First-principles data

Within ωB97M-V//ωB97X-D3(BJ), the gas-phase dissociative electron attachment e⁻ + Rh(OAc)2 → Rh(OAc) + OAc⁻ (remark: not checked against measurements) is found to have a thermochemical onset at 0 K of 0.82 eV.

Within DFT (LDA), a rutile TiO2 supercell (16 formula units) containing 1 oxygen vacancy and 2 Al substituting for Ti (most energetically favorable configuration examined, (100) film with +1% biaxial misfit strain, symmetry P1, ideal rutile parent-cell axes) (remark: not checked against measurements; the rutile cell can't hold a distortion that may lower it; undoped rutile TiO2 comes out much too soft; includes local shifts around the defects) is found to have an average polar displacement of Ti along a of 0.034 Å, a mean polar off-centring of titanium along the b axis of 0.036 Å and a mean Ti polar displacement along the c axis of 0.017 Å.

Within RPBE//rev-vdW-DF2, atomic H adsorbed on Mo(111) (remark: the same calculation in rev-vdW-DF2 missed its lab check) is found to have an energy of formation from H2(g) of -0.46 eV.

Within DFT (LDA), Ge-doped wurtzite Al0.75Sc0.25N with Ge on 12.5% of cation sites and charge-compensating vacancies on 4.17% of cation sites (fully relaxed, single Al28Sc12Ge6N48 SQS) (remark: the same calculation in r2SCAN+rVV10 missed its lab check) is found to have an ion-clamped dielectric constant perpendicular to c of 5.32 and an ε_zz^∞ (z ∥ c) of 5.57.

Within DFT-r2SCAN, an In atom (bonded to 6 O; 2.75 Å from the defect) at interstitial H (charge -1; as a hydroxyl; nearest metals Ga at 2.5 Å, Zn at 2.6 Å, Zn at 2.7 Å, In at 2.7 Å and Zn at 2.8 Å) in amorphous InGaZnO4 generated with a cooling rate of 270 K/ps (remark: not checked against measurements; a learned potential made the glass; it may ionize in a larger cell; metals trap two of the electrons, and in HSE06 such forms are almost never as stable as charge +1; includes a lasting rearrangement of the glass; without the cell's charged background, about 0.2 eV higher per unit of positive charge; with the core hole its sign may differ) is found to have a ΔE_B(In 1s, initial state) with respect to the pristine-film In average of 0.37 eV and an initial-state indium 1s core-electron binding energy minus that of the same atom without the defect of 0.42 eV.

A suspended (10-10)-oriented film, 0.7 nm in thickness, of hexagonal Ru in P63/mmc, no. 194 (atomic layers: 6, termination: Ru on both faces, cut 0.78 Å above the adjacent layer, top-face adsorbate: ordered N, 8.7 at./nm², temperature: 300 K, transport direction: [1-210], projection: atomic spheres) was studied in DFT-r2SCAN (remark: magnetic here, unlike the bulk, perhaps spuriously; functionals differ widely on its moments), where its ballistic conductance projected onto the N adsorbate, normalized to the total equals 2.7 %, its ballistic conductance projected onto layer 1 from the top, normalized to the total equals 15.4 %, its ballistic conductance projected onto layer 2 from the top, normalized to the total equals 14.6 %, its ballistic conductance projected onto layer 3 from the top, normalized to the total equals 16.0 %, its ballistic conductance projected onto layer 4 from the top, normalized to the total equals 17.2 % and its ballistic conductance projected onto layer 5 from the top, normalized to the total equals 15.7 %.

Si substituting for Al at the metastable form of the coincidence interface of IrAl(110) with O-terminated α-quartz SiO2(0001) (solute in place of Al, 1.6 Å away from the interface plane, areal density one solute per 1.27 nm², 10:6 cell matching, rotation angle 0°, SiO2 in-plane strains of 1.4% and -0.6%) was studied in DFT-r2SCAN (remark: not checked against measurements; an idealized interface, with no sites tried inside the SiO2; the partner has distorted; the clean interface may be only metastable; the host has moments that may be an artifact), where its segregation energy relative to a substitutional site in bulk IrAl (negative = favorable segregation) equals -1.43 eV.

a polar o-phase (Pca21) ZrO2 (100) film with 6 layers of metal ions and vacuum on both sides (polar direction c, surface excess of 2 O per 26 Å² on each side, as peroxo species) was studied in HSE06 on r²SCAN+rVV10 geometries (remark: not checked against measurements; the k-mesh can miss a band edge), where its ionization energy averaged over both surfaces equals 8.84 eV, its electron affinity χ (two-surface average) equals 4.30 eV and its calculated band gap (counting any surface states) equals 4.54 eV.

Within ωB97M-V/SMD//B3LYP-D4, Zr–O bond cleavage in ZrF3-OZr(OH)3 (a cluster model of ZrO2) by OH⁻ in aqueous solution (with 3 extra water molecules treated explicitly, 1 mol L⁻¹ etchant, via hydrolysis) (remark: this method missed its lab check; includes the metal's uptake of water; the metal may hold too few waters; forms with a further bridge, which can be much lower, were left out) is found to have a relative Gibbs energy of the pre-reactive complex (25 °C, separated reactants as zero) of -140.4 kJ/mol, a relative Gibbs free energy of the Zr–O cleavage TS at 25 °C (separated reactants = 0) of -78.0 kJ/mol and a free energy of the product complex with respect to the isolated reactants at 25 °C of -124.4 kJ/mol.

Within DFT-r2SCAN, Al/Ta co-doped tetragonal ZrO2 (P42/nmc) with 6.25% Al and 6.25% Ta on the cation sites (0% biaxial strain relative to the polar phase's (001) plane, lowest-energy orientation for this phase, one Zr28Al2Ta2O64 SQS cell) (remark: not checked against measurements; the tetragonal cell is distorted, and is tetragonal only on average) is found to have a mean optical dielectric constant of 4.94.

one Cr atom on free-standing monolayer 1H-MoTe2 with one Te vacancy in the upper face was studied in r²SCAN+rVV10 (remark: not checked against measurements; from below, a trap on the path costs more to leave), where its activation energy for passing through the sheet from above, starting from the landing site equals 2.94 eV and its E_a for penetration of the sheet from below, from the landing site equals 1.28 eV.

Nb,N-codoped polar orthorhombic ZrO2 (Pca2₁) with Nb on 12.5% of cation sites and N on 6.25% of anion sites (no applied stress, Zr28Nb4O60N4 quasirandom supercell (one configuration), homogeneous reversal via polar-spacer layer interchange) was studied in r²SCAN+rVV10, where its mean anion–cation relative displacement equals 0.578 Å and its average dynamical charge per anion along the switching path equals -2.04 e.